DFT results

At the v2-sregTM level, GaBi (space group I4/m, tetragonal) (at 4 GPa) shows a computed electronic band gap of 0.00 eV.

At the B3LYP level, tilasite (CaMgAsO$_4$F) shows a computed electronic band gap of 6.51 eV.

According to HSE06 hybrid DFT, SnIrSSe3 (space group Pm) has a computed electronic band gap of 0.00 eV.

According to DFT (PBEsol), WIrO$_4$ (space group Cmmm, orthorhombic) has a computed electronic band gap of 0.00 eV.